Simulation summary

* BaBiHMg in P3m1: r²SCAN with independent particles and r²SCAN's gap, at long wavelengths zero-frequency birefringence at the independent-particle level 0.233, n(0) (IPA) 2.99
* Cl<sub>3</sub>FInK in P-6c2: r2SCAN mean atomic volume 30.7 Å³/atom
* Cd<sub>2</sub>CsSb<sub>2</sub> in I4/mmm: r²SCAN+rVV10 magnetic moment per atom 0.00 μB/atom
* AlCY in Cmcm: r²SCAN+rVV10, from the optical spectrum Drude plasma frequency 3.79 eV
* α-bismuth sesquioxide in P2<sub>1</sub>/c: r2SCAN ε<sub>elec</sub> from r2SCAN 6.10
* Re<sub>2</sub>Y in Fd-3m: r2SCAN mean atomic volume 18.6 Å³/atom
* AlBr<sub>6</sub>CuHg in C2: HSE06 calculated smallest direct band-gap energy E<sub>g</sub>,dir 2.59 eV
* NaPtH2 in P4/mmm: PBEsol bulk resistivity at room temperature 3.6 μΩ-cm